First-principles data

[GGA-PBEsol] intermetallic NbW₄Mo (P3m1, No. 156): bulk modulus B0 = 292 GPa
[GGA-PBEsol] Ba₂CPNBr₂ (Cm, No. 8): bulk modulus B0 = 30 GPa